Computed values

Within r²SCAN+rVV10, MoRe3S4Se4 (Pm) is found to have a D(E) averaged from about 0.4 eV below to about 0.4 eV above EF of 0.353 states/eV per atom.

Within DFT (PBEsol), a two-dimensional structure of BiSb3Se2Te4 (uniaxial ε = -0.5% along the shortest lattice translation) is found to have an ionization energy of 5.1 eV.

InSbSeTe2 (R3m) was studied in PBE+D3(BJ), where its volume per atom equals 29 Å3/atom.

rhombohedral lanthanum gallate (R-3c) (+2.4% (0001) biaxial strain, out-of-plane dimension fixed) was studied in DFT (PBE), where its lowest optical-branch frequency at the BZ center (negative for an imaginary mode) equals 39.87 1/cm.

Within PBE+U, GdSO4Cl (P21/c) is found to have a magnetic moment of 1.0 Bohr magnetons per atom.

Sr3V2O5Br2 (I4/mmm) was studied in MACE-MPA-0 (machine-learned potential) (remark: doubtful: it relaxed to a cell whose proportions differ from the given one's by over 8%), where its volume per atom equals 19 Å3/atom.

Within r²SCAN+rVV10, Zr2TaNbN4 (Pmm2) (-1% biaxial strain in the (001) plane) is found to have a D(E) averaged from about 0.2 eV below to about 0.2 eV above EF of 0.302 states/eV per atom.

A two-dimensional structure of ZrSeTe (strained +2% along both in-plane axes) was studied in DFT (PBE), where its strain energy Es equals 5.998 meV atom⁻¹ and its mean in-plane 2D stress (positive = tensile) equals 1.146 N/m.

Within DFT (PBEsol), VWN2 (Pmm2) (at 5 GPa) is found to have a D(E) averaged from about 0.2 eV below to about 0.2 eV above EF of 0.463 states/eV per atom and a Fermi velocity averaged over the Fermi surface of 4.099 10⁵ m/s.

Within r²SCAN0, a two-dimensional structure of manganese bromide is found to have an electron affinity (EA) of 2.4 eV.

InB5As6 (Amm2) was studied in DFT-LDA, where its D(E) averaged from about 0.4 eV below to about 0.4 eV above EF equals 0.093 states/eV per atom.

MnZr6Te2 (P-62m) ((10-10) in-plane biaxial strain of -3%) was studied in PET-OMat-S (machine-learned potential), where its strain energy Es equals 20.32 meV atom⁻¹ and its direction-averaged in-plane stress σip (positive for tension) equals -5.425 GPa.